At the r²SCAN level, Cu2Zn7 intermetallic (P-31m) shows a colour CIELAB (L*) of 92, a colour CIELAB (a*) of 0.00, a colour CIELAB (b*) of 0.00 and a colour CIELAB (C*) of 0.00. According to r²SCAN, La3YCu4 intermetallic (P4/mmm) has a colour CIELAB (L*) of 74, a colour CIELAB (a*) of 2, a colour CIELAB (b*) of -5 and a colour CIELAB (C*) of 6. According to r²SCAN, Y3HfGa12 intermetallic (P4/mmm) has a colour CIELAB (L*) of 86, a colour CIELAB (a*) of -1, a colour CIELAB (b*) of -1 and a colour CIELAB (C*) of 1. According to r²SCAN, PtAg4Au (P4/mmm) has a colour CIELAB (L*) of 86, a colour CIELAB (a*) of 2, a colour CIELAB (b*) of 10 and a colour CIELAB (C*) of 10. According to r²SCAN, La2CdSi2 (lanthanum cadmium silicide) (P4/mbm) has a colour CIELAB (L*) of 78, a colour CIELAB (a*) of -3, a colour CIELAB (b*) of 4 and a colour CIELAB (C*) of 5. According to r²SCAN, Y2NiPt3Al2 (P3m1) has a colour CIELAB (L*) of 77, a colour CIELAB (a*) of 3, a colour CIELAB (b*) of 7 and a colour CIELAB (C*) of 8. According to r²SCAN, MgPd6As2 (magnesium palladium arsenide) (C2/m) has a colour CIELAB (L*) of 76, a colour CIELAB (a*) of 4, a colour CIELAB (b*) of 4 and a colour CIELAB (C*) of 5. According to r²SCAN, Sr2RhIrSn4 intermetallic (Amm2) has a colour CIELAB (L*) of 70, a colour CIELAB (a*) of 3, a colour CIELAB (b*) of 1 and a colour CIELAB (C*) of 3. At the r²SCAN level, ScPd2Zn10 (Fmmm) shows a colour CIELAB (L*) of 80, a colour CIELAB (a*) of 4, a colour CIELAB (b*) of 0.00 and a colour CIELAB (C*) of 4. According to r²SCAN, Ti2RhIr5 intermetallic (Amm2) has a colour CIELAB (L*) of 82, a colour CIELAB (a*) of 0.00, a colour CIELAB (b*) of -4 and a colour CIELAB (C*) of 4. According to r²SCAN, NiRh3Ga2 intermetallic (P4/mmm) has a colour CIELAB (L*) of 82, a colour CIELAB (a*) of 0.00, a colour CIELAB (b*) of 2 and a colour CIELAB (C*) of 2. At the r²SCAN level, Ni8SbP2 (C2/m) shows a colour CIELAB (L*) of 76, a colour CIELAB (a*) of 1, a colour CIELAB (b*) of 6 and a colour CIELAB (C*) of 6.